[LDA] Pca21 HfO2 with S replacing 1.56% of the anions, cell and ions relaxed to zero stress, Hf32O63S cell, single-domain state, 1 along the long axis, 3 along P measured from the fluorite phase (remark: not checked against measurements): C11 = 424 GPa, C22 = 404 GPa, C33 = 385 GPa, C23 = 139 GPa, C13 = 132 GPa, C12 = 175 GPa